According to ωB97M-V/SMD//B3LYP-D4 with no outer waters, the aqueous conversion of [Mg(C6H4O2)(OH)(H2O)2]⁻ (trigonal bipyramidal, singlet, ligand bound by 2 phenolic O) to [Mg(C6H4O2)(OH)(H2O)4]⁻ (octahedral, singlet, ligand bound by 1 phenolic O) (balanced by liquid water; ligand, in any protonation state: catecholate) (remark: not checked against measurements) has a standard Gibbs free energy change at 25 °C of 34.5 kJ/mol. At the PBE0-D3(BJ)/SMD//B3LYP-D4 with no outer waters level, the aqueous conversion of [Au(C3H3O4)(H2O)3]²⁺ (square planar, singlet, ligand bound by 1 carboxyl O, protonated at carboxyl O) to [Au(C3H4O4)(OH)(H2O)]²⁺ (square planar, singlet, ligand bound by 2 carboxyl O, protonated at carboxyl O ×2) (balanced by liquid water; ligand, in any protonation state: malonate) (remark: not checked against measurements) shows a standard Gibbs free energy change at 25 °C of 7.6 kJ/mol. According to r²SCAN-D4/SMD//B3LYP-D4 with no outer waters, the aqueous conversion of [Co(C4H5O6)(H2O)4]²⁺ (octahedral, singlet, ligand bound by 1 alcohol OH and 1 carboxyl O, protonated at alcohol O, carboxyl O and coordinated alcohol O) to [Co(C4H5O6)(H2O)5]²⁺ (octahedral, singlet, ligand bound by 1 carboxyl O, protonated at alcohol O ×2 and carboxyl O) (balanced by liquid water; ligand, in any protonation state: L-tartrate) (remark: not checked against measurements) has a standard Gibbs free energy change at 25 °C of 13.7 kJ/mol. At the PBE0-D3(BJ)/SMD//B3LYP-D4 with no outer waters level, the aqueous conversion of [Ge(H2PO4)2(OH)3]⁻ (trigonal bipyramidal, singlet, ligand bound by 2 phosphoryl O, protonated at phosphoryl O ×4) to [Ge(HPO4)(H2PO4)(OH)2(H2O)]⁻ (trigonal bipyramidal, singlet, ligand bound by 2 phosphoryl O, protonated at phosphoryl O ×3) (balanced by liquid water; ligand, in any protonation state: phosphate) (remark: not checked against measurements) shows a standard Gibbs free energy change at 25 °C of -1.3 kJ/mol. At the PBE0-D3(BJ)/SMD//B3LYP-D4 with no outer waters level, the aqueous conversion of [BiBr(H2O)7]²⁺ (dodecahedral, singlet) to [BiBr(H2O)5]²⁺ (pentagonal pyramidal, singlet) (balanced by liquid water) (remark: not checked against measurements) shows a standard Gibbs free energy change at 25 °C of 8.5 kJ/mol. At the ωB97M-V/SMD//B3LYP-D4 with no outer waters level, the aqueous conversion of [Ag(C2H3O2)(OH)]⁻ (linear, singlet, ligand bound by 1 carboxyl O) to [Ag(C2H3O2)(OH)(H2O)]⁻ (T-shaped, singlet, ligand bound by 1 carboxyl O) (balanced by liquid water; ligand, in any protonation state: acetate) (remark: not checked against measurements) shows a standard Gibbs free energy change at 25 °C of 24.6 kJ/mol. According to ωB97M-V/SMD//B3LYP-D4 with 12 explicit outer waters and a learned potential's vibrations, the aqueous conversion of [La(C2H4NO2)2(H2O)5]⁺ (tricapped trigonal prismatic, singlet, ligand bound by 2 amine N and 2 carboxyl O) to [La(C2H4NO2)2(H2O)6]⁺ (capped square antiprismatic, singlet, ligand bound by 1 amine N and 2 carboxyl O) (balanced by liquid water; ligand, in any protonation state: glycinate) (remark: not checked against measurements; unsure by about 10 kJ/mol) has a standard Gibbs free energy change at 25 °C of 6.0 kJ/mol. According to LC-ωPBE-D3(BJ)/SMD//B3LYP-D4 with no outer waters, the aqueous conversion of [MoO(H2PO4)(OH)2(H2O)2] (distorted octahedral, doublet, ligand bound by 1 phosphoryl O, protonated at phosphoryl O ×2) to [MoO(H2PO4)(OH)2(H2O)] (square pyramidal, doublet, ligand bound by 1 phosphoryl O, protonated at phosphoryl O ×2) (balanced by liquid water; ligand, in any protonation state: phosphate) (remark: not checked against measurements) has a standard Gibbs free energy change at 25 °C of 1.6 kJ/mol. According to LC-ωPBE-D3(BJ)/SMD//B3LYP-D4 with no outer waters, the aqueous conversion of [Y(C3H2O4)(OH)(H2O)4] (pentagonal bipyramidal, singlet, ligand bound by 2 carboxyl O) to [Y(C3H2O4)(OH)(H2O)5] (dodecahedral, singlet, ligand bound by 2 carboxyl O) (balanced by liquid water; ligand, in any protonation state: malonate) (remark: not checked against measurements) has a standard Gibbs free energy change at 25 °C of 20.9 kJ/mol. At the LC-ωPBE-D3(BJ)/SMD//B3LYP-D4 with no outer waters level, the aqueous conversion of [Mn(C2H5O7P2)(H2O)4]⁻ (octahedral, sextet, ligand bound by 2 phosphoryl O, protonated at alcohol O and phosphoryl O) to [Mn(C2H5O7P2)(H2O)2]⁻ (square pyramidal, sextet, ligand bound by 3 phosphoryl O, protonated at alcohol O and phosphoryl O) (balanced by liquid water; ligand, in any protonation state: 1-hydroxyethane-1,1-diphosphonate) (remark: not checked against measurements) shows a standard Gibbs free energy change at 25 °C of 4.8 kJ/mol. According to ωB97M-V/SMD//B3LYP-D4 with 12 explicit outer waters and a learned potential's vibrations, the aqueous conversion of [Co(C6H18N4)(H2O)2]²⁺ (octahedral, quartet, ligand bound by 4 amine N) to [Co(C6H18N4)(H2O)]²⁺ (square pyramidal, doublet, ligand bound by 4 amine N) (balanced by liquid water; ligand, in any protonation state: triethylenetetramine) (remark: not checked against measurements; unsure by about 10 kJ/mol) has a standard Gibbs free energy change at 25 °C of 30.0 kJ/mol. According to LC-ωPBE-D3(BJ)/SMD//B3LYP-D4 with no outer waters, the aqueous conversion of [Ru(C2H3O2)(OH)3(H2O)2] (octahedral, triplet, ligand bound by 1 carboxyl O) to [Ru(C2H3O2)(OH)3(H2O)] (trigonal bipyramidal, singlet, ligand bound by 1 carboxyl O) (balanced by liquid water; ligand, in any protonation state: acetate) (remark: not checked against measurements) has a standard Gibbs free energy change at 25 °C of -3.6 kJ/mol. According to ωB97M-V/SMD//B3LYP-D4 with no outer waters, the aqueous conversion of [Sn(SO4)(OH)(H2O)2]⁻ (distorted seesaw, singlet, ligand bound by 1 sulfuryl O) to [Sn(SO4)(OH)]⁻ (trigonal pyramidal, singlet, ligand bound by 2 sulfuryl O) (balanced by liquid water; ligand, in any protonation state: sulfate) (remark: not checked against measurements) has a standard Gibbs free energy change at 25 °C of -9.4 kJ/mol. According to ωB97M-V/SMD//B3LYP-D4 with no outer waters, the aqueous conversion of [Co(NO3)2(H2O)4]⁺ (octahedral, singlet, ligand bound by 2 O) to [Co(NO3)2(H2O)3]⁺ (octahedral, singlet, ligand bound by 3 O) (balanced by liquid water; ligand, in any protonation state: nitrate) (remark: not checked against measurements) has a standard Gibbs free energy change at 25 °C of 11.8 kJ/mol. At the ωB97M-V/SMD//B3LYP-D4 with no outer waters level, the aqueous conversion of [TiO(C4H6O5)(H2O)4]²⁺ (distorted octahedral, singlet, ligand bound by 1 carboxyl O, protonated at alcohol O and carboxyl O ×2) to [Ti(C4H5O5)(OH)(H2O)4]²⁺ (octahedral, singlet, ligand bound by 1 alcohol O, protonated at carboxyl O ×2) (balanced by liquid water; ligand, in any protonation state: L-malate) (remark: not checked against measurements) shows a standard Gibbs free energy change at 25 °C of -12.3 kJ/mol. At the ωB97M-V/SMD//B3LYP-D4 with 12 explicit outer waters and a learned potential's vibrations level, the aqueous conversion of [Zr(C7H4O3)(H2O)6]²⁺ (square antiprismatic, singlet, ligand bound by 1 carboxyl O and 1 phenolic O) to [Zr(C7H5O3)(OH)(H2O)4]²⁺ (capped trigonal prismatic, singlet, ligand bound by 1 carboxyl O and 1 phenolic O, protonated at carboxyl O) (balanced by liquid water; ligand, in any protonation state: salicylate) (remark: not checked against measurements; unsure by about 10 kJ/mol) shows a standard Gibbs free energy change at 25 °C of 27.0 kJ/mol. At the r²SCAN-D4/SMD//B3LYP-D4 with no outer waters level, the aqueous conversion of [Co(NH2OH)3(H2O)3]²⁺ (octahedral, quartet, ligand bound by 1 O on N and 2 amine N, protonated at O on N ×2 and amine N) to [Co(NH2OH)3(H2O)3]²⁺ (octahedral, quartet, ligand bound by 2 O on N and 1 amine N, protonated at O on N and amine N ×2) (ligand, in any protonation state: hydroxylamine) (remark: not checked against measurements) shows a standard Gibbs free energy change at 25 °C of 1.4 kJ/mol. At the LC-ωPBE-D3(BJ)/SMD//B3LYP-D4 with no outer waters level, the aqueous conversion of [Co(C3H4N2)(H2O)5]³⁺ (octahedral, singlet, ligand bound by 1 ring N, protonated at ring N) to [Co(C3H4N2)(H2O)5]³⁺ (octahedral, quintet, ligand bound by 1 ring N, protonated at ring N) (ligand, in any protonation state: imidazole) (remark: not checked against measurements; a species may have a lower form) shows a standard Gibbs free energy change at 25 °C of -11.8 kJ/mol. According to r²SCAN-D4/SMD//B3LYP-D4 with no outer waters, the aqueous conversion of [Mn(C6H4O2)2(H2O)]²⁻ (distorted trigonal bipyramidal, sextet, ligand bound by 4 phenolic O) to [Mn(C6H4O2)2(H2O)2]²⁻ (square pyramidal, sextet, ligand bound by 3 phenolic O) (balanced by liquid water; ligand, in any protonation state: catecholate) (remark: not checked against measurements) has a standard Gibbs free energy change at 25 °C of 9.9 kJ/mol. According to PBE0-D3(BJ)/SMD//B3LYP-D4 with no outer waters, the aqueous conversion of [Sn(C2H3O2)2(H2O)2] (distorted seesaw, singlet, ligand bound by 2 carboxyl O) to [Sn(C2H3O2)2] (pyramidal, with the ion at the apex, singlet, ligand bound by 4 carboxyl O) (balanced by liquid water; ligand, in any protonation state: acetate) (remark: not checked against measurements) has a standard Gibbs free energy change at 25 °C of -13.1 kJ/mol. At the r²SCAN-D4/SMD//B3LYP-D4 with no outer waters level, the aqueous conversion of [Mn(H3SiO4)2(H2O)4] (octahedral, sextet, ligand bound by 2 O, protonated at O ×6) to [Mn(H3SiO4)2(H2O)3] (trigonal bipyramidal, sextet, ligand bound by 2 O, protonated at O ×6) (balanced by liquid water; ligand, in any protonation state: silicate) (remark: not checked against measurements) shows a standard Gibbs free energy change at 25 °C of 1.8 kJ/mol. At the r²SCAN-D4/SMD//B3LYP-D4 with no outer waters level, the aqueous conversion of [Cu(C9H6NO)(H2O)4]⁺ (octahedral, doublet, ligand bound by 1 phenolic O and 1 ring N) to [Cu(C9H6NO)(H2O)3]⁺ (square pyramidal, doublet, ligand bound by 1 phenolic O and 1 ring N) (balanced by liquid water; ligand, in any protonation state: 8-hydroxyquinolinate) (remark: not checked against measurements) shows a standard Gibbs free energy change at 25 °C of -1.5 kJ/mol. At the ωB97M-V/SMD//B3LYP-D4 with 12 explicit outer waters and a learned potential's vibrations level, the aqueous conversion of [TeF3(OH)(H2O)] (square pyramidal, singlet) to [TeF3(OH)(H2O)2] (pentagonal pyramidal, singlet) (balanced by liquid water) (remark: not checked against measurements; unsure by about 10 kJ/mol) shows a standard Gibbs free energy change at 25 °C of 5.0 kJ/mol. According to PBE0-D3(BJ)/SMD//B3LYP-D4 with no outer waters, the aqueous conversion of [Fe(C2H3O2)2(H2O)4] (octahedral, quintet, ligand bound by 2 carboxyl O) to [Fe(C2H3O2)2(H2O)2] (octahedral, quintet, ligand bound by 4 carboxyl O) (balanced by liquid water; ligand, in any protonation state: acetate) (remark: not checked against measurements) has a standard Gibbs free energy change at 25 °C of -0.4 kJ/mol. At the LC-ωPBE-D3(BJ)/SMD//B3LYP-D4 with no outer waters level, the aqueous conversion of [ScBr(H2O)5]²⁺ (octahedral, singlet) to [ScBr(H2O)6]²⁺ (pentagonal bipyramidal, singlet) (balanced by liquid water) (remark: not checked against measurements) shows a standard Gibbs free energy change at 25 °C of 15.9 kJ/mol. At the ωB97M-V/SMD//B3LYP-D4 with no outer waters level, the aqueous conversion of [Zn(C4H13N3)(H2O)3]²⁺ (octahedral, singlet, ligand bound by 3 amine N) to [Zn(C4H13N3)(H2O)2]²⁺ (trigonal bipyramidal, singlet, ligand bound by 3 amine N) (balanced by liquid water; ligand, in any protonation state: diethylenetriamine) (remark: not checked against measurements) shows a standard Gibbs free energy change at 25 °C of -10.1 kJ/mol. According to PBE0-D3(BJ)/SMD//B3LYP-D4 with no outer waters, the aqueous conversion of [Cd(C2HO4)(H2O)5]⁺ (octahedral, singlet, ligand bound by 1 carboxyl O, protonated at carboxyl O) to [Cd(C2HO4)(H2O)6]⁺ (pentagonal bipyramidal, singlet, ligand bound by 1 carboxyl O, protonated at carboxyl O) (balanced by liquid water; ligand, in any protonation state: oxalate) (remark: not checked against measurements) has a standard Gibbs free energy change at 25 °C of 12.7 kJ/mol. According to LC-ωPBE-D3(BJ)/SMD//B3LYP-D4 with no outer waters, the aqueous conversion of [La(C4H5O6)(H2O)7]²⁺ (square antiprismatic, singlet, ligand bound by 1 carboxyl O, protonated at alcohol O ×2 and carboxyl O) to [La(C4H5O6)(H2O)6]²⁺ (dodecahedral, singlet, ligand bound by 1 alcohol OH and 1 carboxyl O, protonated at alcohol O, carboxyl O and coordinated alcohol O) (balanced by liquid water; ligand, in any protonation state: L-tartrate) (remark: not checked against measurements) has a standard Gibbs free energy change at 25 °C of -15.4 kJ/mol. At the r²SCAN-D4/SMD//B3LYP-D4 with no outer waters level, the aqueous conversion of [Ca(C10H12N2O8)(H2O)2]²⁻ (dodecahedral, singlet, ligand bound by 2 amine N and 4 carboxyl O) to [Ca(C10H12N2O8)(H2O)]²⁻ (pentagonal bipyramidal, singlet, ligand bound by 2 amine N and 4 carboxyl O) (balanced by liquid water; ligand, in any protonation state: ethylenediaminetetraacetate) (remark: not checked against measurements) shows a standard Gibbs free energy change at 25 °C of 1.4 kJ/mol. At the r²SCAN-D4/SMD//B3LYP-D4 with no outer waters level, the aqueous conversion of [Hg(C2H7NO)2]²⁺ (roughly seesaw, singlet, ligand bound by 2 alcohol OH and 2 amine N, protonated at coordinated alcohol O ×2) to [Hg(C2H7NO)2(H2O)2]²⁺ (seesaw, singlet, ligand bound by 2 amine N, protonated at alcohol O ×2) (balanced by liquid water; ligand, in any protonation state: ethanolamine) (remark: not checked against measurements) shows a standard Gibbs free energy change at 25 °C of 23.3 kJ/mol. At the LC-ωPBE-D3(BJ)/SMD//B3LYP-D4 with no outer waters level, the aqueous conversion of [Hg(C2H4NO2)2(H2O)2] (distorted octahedral, singlet, ligand bound by 2 amine N and 2 carboxyl O) to [Hg(C2H4NO2)2] (seesaw, singlet, ligand bound by 2 amine N and 2 carboxyl O) (balanced by liquid water; ligand, in any protonation state: glycinate) (remark: not checked against measurements) shows a standard Gibbs free energy change at 25 °C of -21.9 kJ/mol. At the ωB97M-V/SMD//B3LYP-D4 with 12 explicit outer waters and a learned potential's vibrations level, the aqueous conversion of [VO(HPO4)(H2O)4] (octahedral, doublet, ligand bound by 1 phosphoryl O, protonated at phosphoryl O) to [VO(HPO4)(H2O)2] (square pyramidal, doublet, ligand bound by 2 phosphoryl O, protonated at phosphoryl O) (balanced by liquid water; ligand, in any protonation state: phosphate) (remark: not checked against measurements; unsure by about 10 kJ/mol) shows a standard Gibbs free energy change at 25 °C of 24.0 kJ/mol.